DFT results

An In atom (bonded to 6 O; to 5 O without the defect; 3.92 Å from the defect) at an O vacancy (charge +2; the missing O was bonded to 2 Ga and 1 Zn; nearest metals Ga at 1.9 Å, Zn at 1.9 Å, Ga at 2.0 Å, Zn at 3.2 Å and Zn at 3.3 Å) in a-InGaZnO4 (cooling rate 3 K/ps) was studied in r2SCAN (remark: such values missed their lab check, which had only other elements; a learned potential made the glass), where its ¹¹⁵In quadrupolar coupling constant C_Q equals 178 MHz and its asymmetry parameter η of the electric field gradient tensor equals 0.60.